1. 4H-SiC, Ag_Si, 4H polytype, charge 0, spin 3/2, on the hexagonal site of Si, about C3v symmetry, nucleus: Si with 4 C at 1.84 to 1.89 Å, 3.11 Å from the atom with the most spin, mean of 6 alike: DFT-HSE06 integrated spin magnetization in the atom's Voronoi volume 0.012 electrons, s-orbital spin population in the atom's PAW sphere -0.002 electrons, integrated p spin density inside the atomic PAW sphere -0.004 electrons, d-projected spin magnetization within the atom's PAW sphere 0.010 electrons
2. ZnO, Na_Zn-Ag_Zn complex, charge -1, spin 1/2, about Cs symmetry, nucleus: O with 3 Zn at 1.94 to 1.95 Å and 1 Ag at 2.26 Å, 2.26 Å from the atom with the most spin, mean of 2 alike: r2SCAN on HSE06 geometries (remark: sensitive to the k-mesh) integrated spin magnetization in the atom's Voronoi volume 0.091 electrons
3. zinc-blende InP (space group F-43m), In on P's site, charge -1, spin 1/2, about Cs symmetry, nucleus: In with 4 In at 2.63 to 2.79 Å, part of the defect and with the most spin: PBEsol on HSE06 geometries integrated spin magnetization in the atom's Voronoi volume 0.240 electrons
4. diamond cubic Si (space group Fd-3m), interstitial Mg, charge +1, spin 1/2, about Td symmetry, nucleus: Si with 4 Si at 2.36 Å, 4.73 Å from the atom with the most spin, mean of 4 alike: r2SCAN on HSE06 geometries (remark: probably depends on the cell's size; sensitive to the k-mesh) integrated spin magnetization in the atom's Voronoi volume 0.005 electrons
5. ZrHfO4 (space group Pc), Ta_Hf-Al_Hf complex, polar orthorhombic phase, Hf and Zr in alternate (001) planes, charge +1, spin 1/2, about C1 symmetry, nucleus: Hf with 7 O at 2.05 to 2.27 Å, 3.72 Å from the atom with the most spin: r2SCAN on HSE06 geometries integrated spin magnetization in the atom's Voronoi volume -0.001 electrons
6. monoclinic ZrO2, V_O-Ti_Zr complex, charge +1, spin 1/2, on the O site with 3 Zr at a mean 2.09 Å, about C1 symmetry, nucleus: Ti with 6 O at 1.95 to 2.33 Å, part of the defect and with the most spin: PBEsol on HSE06 geometries integrated spin magnetization in the atom's Voronoi volume 0.726 electrons
7. GaN, F_i-Be_Ga complex, charge -1, spin 1/2, about Cs symmetry, nucleus: F with 1 Be at 1.54 Å, part of the defect, 2.05 Å from the atom with the most spin: r2SCAN on HSE06 geometries integrated spin magnetization in the atom's Voronoi volume 0.106 electrons
8. Ge, V_Ge-In_Ge complex, at the measured lattice, charge 0, spin 1/2, about C2h symmetry, nucleus: Ge with 4 Ge at 2.45 to 2.49 Å, 2.49 Å from the atom with the most spin, mean of 2 alike: DD-PBE0 on HSE06 geometries (remark: probably depends on the cell's size; sensitive to the k-mesh) integrated spin magnetization in the atom's Voronoi volume 0.010 electrons
9. beta-Si3N4, P_Si-Mg_Si complex, charge 0, spin 1/2, about C1 symmetry, nucleus: P with 4 N at 1.57 to 1.69 Å, part of the defect, 3.56 Å from the atom with the most spin: DD-PBE0 on HSE06 geometries integrated spin magnetization in the atom's Voronoi volume 0.001 electrons
10. monoclinic HfO2 (space group P2_1/c), Cu_i-In_Hf complex, charge +1, spin 1/2, about C1 symmetry, nucleus: Hf with 7 O at 2.05 to 2.22 Å and 1 Cu at 2.58 Å, 2.58 Å from the atom with the most spin: PBEsol on HSE06 geometries integrated spin magnetization in the atom's Voronoi volume -0.005 electrons
11. hexagonal La2O3 (space group P-3m1), vanadium substituting for La, charge +1, spin 1/2, about Cs symmetry, nucleus: La with 7 O at 2.33 to 2.72 Å, 3.4 Å from the atom with the most spin, mean of 2 alike: DFT-HSE06 integrated spin magnetization in the atom's Voronoi volume 0.000 electrons
12. AlN, Zr_Al-O_N complex, charge 0, spin 1, about Cs symmetry, nucleus: Zr with 4 N at 2.10 to 2.69 Å and 1 O at 2.21 Å, part of the defect and with the most spin: DD-PBE0 on HSE06 geometries (remark: the ground state is unsure) integrated spin magnetization in the atom's Voronoi volume 1.052 electrons
13. GaAs, V_Ga-B_Ga complex, charge -2, spin 1/2, about Cs symmetry, nucleus: Ga with 4 As at 2.45 to 2.49 Å, 5.76 Å from the atom with the most spin: PBEsol on HSE06 geometries integrated spin magnetization in the atom's Voronoi volume 0.015 electrons
14. BN (space group F-43m), Ti_B, charge 0, spin 1/2, about D2d symmetry, nucleus: Ti with 4 N at 1.85 Å, part of the defect and with the most spin: r2SCAN on HSE06 geometries integrated spin magnetization in the atom's Voronoi volume 0.831 electrons
15. GaP, Os_Ga, charge 0, spin 1/2, about C3v symmetry, nucleus: Ga with 4 P at 2.36 Å, 7.78 Å from the atom with the most spin, mean of 3 alike: DFT-HSE06 integrated spin magnetization in the atom's Voronoi volume 0.004 electrons, s-orbital spin population in the atom's PAW sphere 0.001 electrons, integrated p spin density inside the atomic PAW sphere 0.002 electrons, d-projected spin magnetization within the atom's PAW sphere 0.001 electrons
16. α-Al2O3, Ir_Al, charge +1, spin 1/2, about C3 symmetry, nucleus: Ir with 6 O at 1.97 to 1.99 Å, part of the defect and with the most spin: DD-PBE0 on HSE06 geometries integrated spin magnetization in the atom's Voronoi volume 0.739 electrons
17. α-quartz SiO2 (space group P3221), Re on Si's site, charge +1, spin 1, about C2 symmetry, nucleus: Re with 4 O at 1.82 to 1.83 Å, part of the defect and with the most spin: DFT-HSE06 integrated spin magnetization in the atom's Voronoi volume 1.361 electrons, s-orbital spin population in the atom's PAW sphere 0.013 electrons, integrated p spin density inside the atomic PAW sphere -0.003 electrons, d-projected spin magnetization within the atom's PAW sphere 1.407 electrons
18. cassiterite (SnO2), Ag_Sn, charge -1, spin 1, about D2h symmetry, nucleus: Sn with 6 O at 2.02 to 2.08 Å, 3.19 Å from the atom with the most spin, mean of 2 alike: DD-PBE0 on HSE06 geometries integrated spin magnetization in the atom's Voronoi volume -0.001 electrons
19. InGaZnO4 (space group P2/m), Ir on Ga's site, Ga and Zn ordered in rows, charge 0, spin 1, about Cs symmetry, nucleus: Ir with 5 O at 2.02 to 2.10 Å, part of the defect and with the most spin: DD-PBE0 on HSE06 geometries integrated spin magnetization in the atom's Voronoi volume 1.442 electrons
20. diamond (C), Mo_C, charge +1, spin 1/2, about C2v symmetry, nucleus: C with 4 C at 1.52 to 1.55 Å, 3.91 Å from the atom with the most spin, mean of 4 alike: r2SCAN on HSE06 geometries integrated spin magnetization in the atom's Voronoi volume 0.003 electrons
21. hafnon (HfSiO4), H_i-F_O complex, charge -1, spin 1/2, about C1 symmetry, nucleus: Si with 4 O at 1.62 to 1.63 Å, 2.98 Å from the atom with the most spin: DFT-HSE06 (remark: this charge is never the stable one) integrated spin magnetization in the atom's Voronoi volume 0.002 electrons, s-orbital spin population in the atom's PAW sphere 0.001 electrons, d-projected spin magnetization within the atom's PAW sphere 0.001 electrons
22. C-type Y2O3, H_i-Hf_Y complex, charge -1, spin 1/2, on the Y site with 6 O at a mean 2.28 Å, about C1 symmetry, nucleus: Hf with 6 O at 2.06 to 2.14 Å, part of the defect, 3.52 Å from the atom with the most spin: r2SCAN on HSE06 geometries integrated spin magnetization in the atom's Voronoi volume 0.004 electrons